Computed values

Task: estimate the DFT (PBE) result for W$_{3}$GeSi$_{5}$ (Imm2, No. 44) ((001) biaxial strain, ε$_{∥}$ = +1.6%, ε$_{⊥}$ = 0).
Answer: mean distance to the nearest neighbour 2.608 Å, shortest distance from Ge to its first shell of neighbours 2.642 Å and longest distance from Ge to its first shell of neighbours 2.726 Å